At the r2SCAN level, a (0001)-oriented surface of MgCu2 (P63/mmc, #194) shows a surface energy σ of 1.4 J/m2.
At the r2SCAN+rVV10, from the optical spectrum level, Sc5In2Bi2 (Cmce) shows a free-carrier plasma frequency ωp of 1.22 eV.
At the AMSET without the carriers' screening of phonons (r2SCAN's bands fitted to HSE06's, with spin-orbit coupling) level, InSiS3 (P-31m, #162) shows a μe (AMSET, 900 K) of 25 cm²/Vs, an AMSET power factor at 900 K and optimal electron doping of 4.6 μW/(cm K²), an AMSET thermopower at n = 10¹⁹ cm⁻³ and T = 900 K of -279 uV/K, a peak dimensionless figure of merit for electron carriers at 900 K with an assumed phonon thermal conductivity κph of 0.29, an electron mobility μe at 900 K along the second-highest-mobility axis (AMSET) of 27 cm²/Vs and an inverse electron lifetime due to polar phonons in the impurity-free crystal at 900 K of 219.6 per ps.
According to r2SCAN, YRhSi (Pnma, #62) has a clean-limit London penetration depth (r2SCAN, with any spin-orbit correction) of 78 nm, a coherence length ξ of the defect-free superconductor from r2SCAN, with any correction for spin-orbit interaction of 1491 nm, an electron–phonon coupling constant times mean square phonon energy (r2SCAN, including any spin–orbit correction) of 180 meV² and an Allen–Dynes logarithmic average frequency of 16.7 meV.
According to r2SCAN+rVV10, laitakarite (Bi4Se3) (R-3m) has a net magnetic moment μ of 0.0 Bohr magnetons per atom.
At the r2SCAN+U level, a (001)-oriented surface of Cu2ZnO4 (I41/amd, #141) shows a surface energy σ of 0.7 J/m2.
According to HSE06, Cu2In2SeS3 (C2) has a calculated direct band gap of 1.09 eV and a calculated band gap with SOC of 1.08 eV. Measurements on CuInS1.5Se0.5 (alloy, I-42d) find a band gap of 1.3 eV (film, spray pyrolysis).
At the r2SCAN+rVV10 level, Ba4Nd4Zn3PtO15 (P63mc, #186) shows a heat of formation of -2.8 eV/atom.